Computed values

r2SCAN meta-GGA predicts that Pd3Bi2S2 [C2/m] has a root-mean-square Fermi velocity of 6.05 10⁵ m/s and a ratio of the middle to the lowest plasma frequency of 1.3. r2SCAN meta-GGA predicts that Na3TlF6 [P2_1/c] has a density of 4.64 g/cm³, an energy above competing phases of 7 meV/atom and a cohesive energy of 3.67 eV/atom. r2SCAN+rVV10 gives AgScP2S6 [P-31c] a net moment of 0.0 μB per atom. r2SCAN meta-GGA gives WB [Pnma] a density of 15.57 g/cm³, an energy above competing phases of 34 meV/atom, a cohesive energy of 7.42 eV/atom and a states at Fermi level of 0.41 per eV per atom. As measured, WB (tetragonal, I41/amd) has a cohesive energy of 7.73 eV per atom (atomization energy from thermochemical data at 298 K). As measured, WB (α, MoB type, I41/amd) has a density of 15.3 g/cm³. linear response in PBEsol predicts that KIn2 [Imma] has an electron-phonon coupling λ of 0.80. r2SCAN meta-GGA predicts that NaMgSb [P4/nmm] has a hole mass in the heaviest direction of 1.74 mₑ, a holes' distance to the next band at their edge of 0.44 eV, an electrons' least distance to the next band, among the states near their edge of 0.00 eV, a holes' least distance to the next band, among the states near their edge of 0.00 eV and a greatest mass of either carrier in any direction in r2SCAN of 1.74 mₑ. r2SCAN meta-GGA predicts that HfTiCH2 [P3m1] has an energy of formation of -0.8 eV per atom. r2SCAN meta-GGA gives LaPt2Si [Cmcm] an energy of formation of -1.2 eV per atom. r2SCAN meta-GGA predicts that LiSnAsTe [Pca2_1] has a static permittivity of 12. optB86b-vdW predicts that SrO [P6_3/mmc] has a net moment of 0.0 μB per atom. DD-r2SCANH with spin-orbit coupling gives NaSrP [Pnma] an excess of the least direct gap over the band gap by DD-r2SCANH of 0.00 eV. isotropic Eliashberg theory in PBEsol gives Au2TlSb [P-6m2] a superconducting temperature by isotropic Eliashberg theory of 0.7 K. r2SCAN+rVV10 predicts that Cs4OCl2 [I4/mmm] has a volume of 39 Å³ per atom. r2SCAN meta-GGA gives CsClF2 [R-3m] an electronic permittivity by r2SCAN of 1.98. r2SCAN meta-GGA predicts that NaTiNi2 [Fm-3m] has a computed band gap of 0.0 eV. r2SCAN meta-GGA predicts that Ti4CuP [P4/mcc] has a volume of 15 Å³ per atom. HSE06+D3 predicts that Pb2HgBr2F2 [I4/mmm] has a computed band gap of 2.4 eV. r2SCAN meta-GGA predicts that PrPdCd4 [P-6m2] (remark: 4f levels left out) has a computed band gap of 0.0 eV. at 0 K, r2SCAN+rVV10 gives Tl2ZnI4 [I-42m] a largest clamped Pockels coefficient r of 6.21 pm/V, a clamped n³r in the best direction of 77.0 pm/V and a largest clamped n³r over the permittivity along the field of 3.96 pm/V. r2SCAN+rVV10, for one domain at 0 K predicts that LiTlCl4 [I-4] has a size of the longitudinal piezoelectric coefficient d along c of 0.0 pC/N. HSE06 hybrid DFT gives LuTi2O5Cl [Cm] a computed least direct gap of 4.64 eV. r2SCAN meta-GGA predicts that double perovskite Ba2ScNbO6 has an electronic permittivity of 4.76, a lowest optical vibration at Γ of 109 cm⁻¹, a highest vibration at Γ, with the longitudinal shift of 794 cm⁻¹ and a mean frequency of the polar vibrations of 167 cm⁻¹. HSE06 hybrid DFT gives XeO2F2 [Cmcm] a computed least direct gap of 4.34 eV. r2SCAN+rVV10 gives Sn3Bi2Sb6 [R-3m] an energy of formation of 0.0 eV per atom.